Computed values

Crystal  Symmetry  Method  Result
Na$_{2}$AgSb$_{2}$  No. 12  r2SCAN+rVV10  volumetric mass density 5.01 g/cc; decomposition energy ΔE$_{d}$ (compound minus competing phases) 17 meV per atom; cohesive energy 2.54 eV/atom; density of states at the Fermi energy 0.29 per eV per atom
YBiAl$_{2}$O$_{6}$  No. 146  DFT (r2SCAN)  volumetric mass density 7.06 g/cc; decomposition energy ΔE$_{d}$ (compound minus competing phases) 67 meV per atom; cohesive energy 5.98 eV/atom